clean tetragonal W₂N(001) with the β-Mo₂N structure, ordered monolayer of the thiol C18H38S (R-SH → RS* + ½ H2, R = octadecyl)
functional: r2SCAN+rVV10 on rev-vdW-DF2 geometries
remark: not checked against measurements; the uncoated surface has a lower, rebuilt form; a small difference, which magnifies errors
ΔE per added molecule (3.64 → 5.46 molecules/nm², ΔE < 0 favorable): -3.6 eV

hydroxylated rutile SnO2(110), with 4.7 terminal OH and 4.7 bridging OH per nm², ordered monolayer of the silanetriol C12H28O3Si (O-H* + R-Si(OH)3 → O-Si(OH)2R* + H2O, R = dodecyl)
functional: BEEF-vdW on rev-vdW-DF2 geometries
remark: not checked against measurements; sensitive to the slab's thickness; the silanes aren't cross-linked; a small difference, which magnifies errors; at one density or more, includes a rearrangement of the surface
ΔE per added molecule (3.11 → 4.66 molecules/nm², ΔE < 0 favorable): 0.4 eV

bare W(110), ordered monolayer of the carboxylic acid C3H6O2 (R-COOH → RCOO* + ½ H2, R = ethyl)
functional: r2SCAN+rVV10 on rev-vdW-DF2 geometries
remark: not checked against measurements; a small difference, which magnifies errors; at one density or more, a carboxylate has bent over, and binds through its carbon too
ΔE per added molecule (3.54 → 4.04 molecules/nm², ΔE < 0 favorable): -1.8 eV

bare AlN(10-10), ordered monolayer of the thiol C6H5F9S (R-SH → RS* + H*, R = 1H,1H,2H,2H-perfluorohexyl, H* on a surface anion)
functional: rev-vdW-DF2
remark: not checked against measurements; a small difference, which magnifies errors
ΔE per added molecule (2.16 → 2.59 molecules/nm², ΔE < 0 favorable): -3.1 eV
ΔE per added molecule (2.59 → 3.24 molecules/nm², ΔE < 0 favorable): -3.6 eV

bare Pt(111), ordered monolayer of C6H6O (R-OH → RO* + ½ H2, R = phenyl)
functional: r2SCAN+rVV10 on rev-vdW-DF2 geometries
remark: not checked against measurements; a small difference, which magnifies errors
ΔE per added molecule (3.75 → 4.28 molecules/nm², ΔE < 0 favorable): 1.6 eV
ΔE per added molecule (4.28 → 5.00 molecules/nm², ΔE < 0 favorable): 0.3 eV

Au(111) (clean surface), ordered monolayer of the sulfonic acid C12H26O3S (R-SO3H → RSO3* + ½ H2, R = dodecyl)
functional: optB88-vdW on rev-vdW-DF2 geometries
remark: not checked against measurements; without the herringbone reconstruction; a small difference, which magnifies errors
ΔE per added molecule (3.43 → 3.92 molecules/nm², ΔE < 0 favorable): -1.5 eV
ΔE per added molecule (3.92 → 4.58 molecules/nm², ΔE < 0 favorable): -2.3 eV

pristine NiAl(110), ordered monolayer of the phosphonic acid C12H24F3O3P (R-PO(OH)2 → RPO3H* + ½ H2, R = 12,12,12-trifluorododecyl)
functional: rev-vdW-DF2
remark: not checked against measurements; a small difference, which magnifies errors
ΔE per added molecule (2.89 → 3.46 molecules/nm², ΔE < 0 favorable): -3.0 eV
ΔE per added molecule (3.46 → 4.33 molecules/nm², ΔE < 0 favorable): -3.6 eV

pristine TiN(100), ordered monolayer of the alcohol C10H5F17O (R-OH → RO* + ½ H2, R = 1H,1H,2H,2H-perfluorodecyl)
functional: BEEF-vdW on rev-vdW-DF2 geometries
remark: not checked against measurements; a small difference, which magnifies errors
ΔE per added molecule (2.80 → 3.20 molecules/nm², ΔE < 0 favorable): -1.7 eV
ΔE per added molecule (3.20 → 3.74 molecules/nm², ΔE < 0 favorable): -2.8 eV

Rh(111) (clean surface), ordered monolayer of the phosphonic acid C18H39O3P (R-PO(OH)2 → RPO3* + H2, R = octadecyl)
functional: optB88-vdW on rev-vdW-DF2 geometries
remark: not checked against measurements; a small difference, which magnifies errors
ΔE per added molecule (3.22 → 4.02 molecules/nm², ΔE < 0 favorable): -3.3 eV
ΔE per added molecule (4.02 → 4.60 molecules/nm², ΔE < 0 favorable): -2.6 eV

Ta(110) (clean surface), ordered monolayer of the thiol C11H24OS (R-SH → RS* + ½ H2, R = 11-hydroxyundecyl)
functional: BEEF-vdW on rev-vdW-DF2 geometries
remark: not checked against measurements; a small difference, which magnifies errors
ΔE per added molecule (3.72 → 4.35 molecules/nm², ΔE < 0 favorable): -3.7 eV
ΔE per added molecule (4.35 → 5.21 molecules/nm², ΔE < 0 favorable): -1.2 eV

bare Cu(100), ordered monolayer of the thiol C6H5F9S (R-SH → RS* + ½ H2, R = 1H,1H,2H,2H-perfluorohexyl)
functional: r2SCAN+rVV10 on rev-vdW-DF2 geometries
remark: not checked against measurements; without the metal adatoms that real thiolates bind; a small difference, which magnifies errors
ΔE per added molecule (2.25 → 2.63 molecules/nm², ΔE < 0 favorable): -2.1 eV
ΔE per added molecule (2.63 → 3.16 molecules/nm², ΔE < 0 favorable): -2.0 eV

pristine RuAl(110), ordered monolayer of the phosphonic acid C11H25O4P (R-PO(OH)2 → RPO3H* + ½ H2, R = 11-hydroxyundecyl)
functional: r2SCAN+rVV10 on rev-vdW-DF2 geometries
remark: not checked against measurements; r2SCAN+rVV10's magnetism here may be an artefact; a small difference, which magnifies errors
ΔE per added molecule (3.19 → 3.99 molecules/nm², ΔE < 0 favorable): -2.7 eV